hydrogen at the [1-10] tilt Σ3 (111) symmetric coincidence-site-lattice grain boundary in BCC Mo, one segregated atom for every 0.69 nm² of boundary by RPBE (remark: the same calculation in r2SCAN missed its lab check) → segregation energy from an interstitial site in bulk Mo (negative if bound) (most stable site) -0.88 eV
H segregant at the Ti-terminated Mo(110)/TiN(111) coincidence interface, one solute per 0.98 nm² of interface, lattice-matched at 14:13 surface cells with a 0.8° twist, mismatch strain of 0.2% and -2.7% taken up by TiN by GGA-PBEsol (remark: not checked against measurements; an idealized interface, with no sites tried inside the TiN) → segregation energy from an interstitial site in bulk Mo (negative if bound) (most stable site) -1.05 eV